First-principles data

Within HSE06 hybrid DFT, the C$_{\mathrm{i}}$ defect in monoclinic HfO$_2$ [No. 14] (total magnetic moment 0 μB for q = +2 and 1 μB for q = +1) (remark: the host also self-traps holes; such energies were too low in their lab check) is found to have a vertical photoluminescence energy for hole capture at charge +1 of 1.90 eV and an E$_{abs}$ for hole photoemission to the valence band from q = +2 (vertical) of 4.93 eV.